Simulation summary

Within r2SCAN ΔSCF on r2SCAN+rVV10 geometries, a surface Ga atom (bonded to 4 O, and to O of the adsorbate; 1.6 Å below the adsorbate-free surface's top heavy atom) beside reacted H2O (split into OH (on Ga and In) and H (on O)) on clean amorphous InGaZnO$_{4}$ (areal coverage of 0.86 per square nanometer) (remark: its lab check passed, but had no case like this; one small patch, and a learned potential made the glass; other products may be lower) is found to have a Ga 2p3/2 chemical shift referenced to the substrate's own Ga 2p3/2 line of 1.03 eV, a Ga 2p3/2 XPS shift due to initial-state effects, measured from the substrate's own peak of 0.68 eV and a final-state (screening) contribution to the Ga 2p3/2 binding energy shift from the substrate line of 0.35 eV.